Simulation summary

ordered SrTi0.5Hf0.5O3 [I4/m, #87] | PBE (remark: doubtful) | hole effective mass (harmonic mean over directions) 1.854 m0
Pb3SnTi2O9 [P-3m1] | PBE | hole effective mass (harmonic mean over directions) 0.570 m0
Cs2PbO3 [Cmc2_1, #36] | PBEsol (remark: doubtful) | hole effective mass (harmonic mean over directions) 2.878 m0
Li2CdSiTe4 [I-4, #82], under +4.5% shear between [100] and [001] | r2SCAN | hole effective mass (harmonic mean over directions) 0.442 m0 | energy difference ΔE with respect to the unstrained lattice 3.409 meV per atom | σ_shear 0.781 GPa
ordered Hf0.75Zr0.25Se2 [C2/m, #12], (100)-plane biaxial strain: -1% | r2SCAN+D3(BJ) | hole effective mass (harmonic mean over directions) 0.264 m0 | energy difference ΔE with respect to the unstrained lattice 2.464 meV per atom | average in-plane stress (tensile positive) -1.525 GPa
Ga3Al3PSb5 [P3m1] | PBE (remark: doubtful: the gap is so narrow that the bands may be inverted) | hole effective mass (harmonic mean over directions) 0.128 m0
ordered LaTa0.5Nb0.5O4 [P2, #3], -0.5% [001] uniaxial strain | PBEsol | hole effective mass (harmonic mean over directions) 1.845 m0 | energy difference ΔE with respect to the unstrained lattice 0.219 meV per atom | uniaxial normal stress (compression negative) -0.905 GPa
ordered LiBaP0.5As0.5 [Pmm2, #25] | PBE | hole effective mass (harmonic mean over directions) 0.175 m0 | polycrystalline shear modulus in the Voigt-Reuss-Hill approximation 23.63 GPa | VRH Young's modulus 58.16 GPa | Poisson's ratio from the Hill-averaged bulk and shear moduli 0.231 | polycrystalline P-wave velocity 4.056 km s⁻¹
In3AlPAs3 [R3m], -0.75% biaxial strain in the (0001) plane | LDA | hole effective mass (harmonic mean over directions) 0.066 m0 | energy difference ΔE with respect to the unstrained lattice 1.279 meV per atom | average in-plane stress (tensile positive) -1.051 GPa
KBiZr2O6 [Amm2, #38] | r2SCAN | hole effective mass (harmonic mean over directions) 1.830 m0
GeSi5 [P3m1, #156], (0001)-plane biaxial strain: -2% | PBE | hole effective mass (harmonic mean over directions) 0.231 m0 | energy difference ΔE with respect to the unstrained lattice 11.53 meV per atom | average in-plane stress (tensile positive) -4.523 GPa
ordered Cs0.5Na0.5H [R-3m, #166] | revTPSS (remark: doubtful) | hole effective mass (harmonic mean over directions) 0.849 m0